First-principles data

crystal, symmetry, system, theory, result
W2Nb2CN2, #5, C2 site ordering, r²SCAN+SOC, density of states within about 0.4 eV of the Fermi level 0.334 states/eV per atom
ordered Zr2Al0.5In0.5, #59, -, r2SCAN, density of states within about 0.4 eV of the Fermi level 0.898 states/eV per atom; energy relative to the P-6m2 order -4.548 meV/atom